1. clean (110) surface of tungsten, dichlorobis(cyclopentadienyl)hafnium adsorbed on a full inhibitor layer of butanethiol (bound by BuSH → C4H9S* + ½ H2; 6.1 per nm²), less one molecule per cell,, 1.48 nm² of surface per supercell: r2SCAN+rVV10 (remark: the reference layer relaxed to a lower form) minimum molecule–inhibitor H–H distance 2.14 Å, z(Hf, precursor) − z(top heavy atom, undisturbed layer) 2.5 Å, q_Bader of the adsorbed molecule -0.02 e